HSE06 gives the (110) surface plane of Ti-Rh compound TiRh8 (I4/mmm) (d_slab = 5.7 Å) a computed E_gap of 0.00 eV.

HSE06 gives the cadmium mercury telluride Cd5HgTe6 (C2) a mean atomic volume of 35.3 Å^3/atom.

r2SCAN predicts that the Mn-Ag-Al compound Mn2AgAl3 (P4/mmm) has a DOS near E_F (about ±0.2 eV) of 0.413 states/eV per atom, a spin polarization P close to the Fermi level of -8.01 % and a largest on-site spin moment of 2.861 μ_B.

PBEsol gives Ga incorporated on the Ge sublattice (3-fold site) in lanthanum platinum germanide La2Pt2Ge3 (P21/m) (substitution level 1/12) a substitution energy E_sub of 0.21 eV.